First-principles data

Within r2SCAN+rVV10, the reaction O-H* + Hf(MeCp)2Me2 → O-Hf(MeCp)2Me* + CH4 (Hf(MeCp)2Me2 = dimethylbis(methylcyclopentadienyl)hafnium) on OH-terminated amorphous SiO₂ (4.1 OH nm⁻²) (lateral cell area: 1.45 nm²) (remark: one patch of a glass that a learned potential made; the slab has a lower form) is found to have a length of the new Hf-O bond in the product of 2.07 Å.

Within r2SCAN with semicore states, an O atom (bonded to 1 In, 1 Ga and 1 Zn at 1.84 to 2.18 Å) in amorphous InGaZnO₄ with a low mass density of 4.75 g cm⁻³ (quenched, defect-free, sample ID 5) (remark: such values missed their lab check; a learned potential made the glass) is found to have a quadrupole coupling C_Q of ¹⁷O of 4.53 MHz.

the surface reaction RuCl₂(CO)₃* + Si* ⟶ RuCl(CO)₃* + SiCl* on the Ru(0001) slab was studied in optB88-vdW//rev-vdW-DF2 (remark: this method puts whole depositions too far uphill), where its reaction energy (each species adsorbed separately) equals -0.48 eV.

Within r2SCAN+rVV10, a Si atom (bonded to 3 H and N) of intact adsorbed SiH3(NiPr2) on Mo(110) slab with a p(2×1) array of O adatoms in threefold-coordinated hollows (½ monolayer) (at a coverage of 0.89/nm²) (remark: at best metastable, as a reacted form is lower) is found to have a shortest bond length Si-H of 1.47 Å, a longest bond length Si-H of 1.60 Å, a bond length Si-N of 1.69 Å and a height above the adsorbate-free surface's top heavy atom of 2.1 Å.

Within HSE06 on r2SCAN+rVV10 geometries, the 180° domain wall on (010) in polar orthorhombic (Pca21) HfO₂ (reversed tetragonal pattern, in-register polar layers, locally Pbca, under -3% biaxial strain across the polar axis) (remark: not checked against measurements) is found to have a calculated band gap (of a single domain, on the supercell's k-mesh) of 6.05 eV, a calculated band gap (with the walls, on the supercell's k-mesh) of 6.00 eV, a valence band edge relative to a single domain's of -0.02 eV and a conduction band edge relative to a single domain's of -0.07 eV.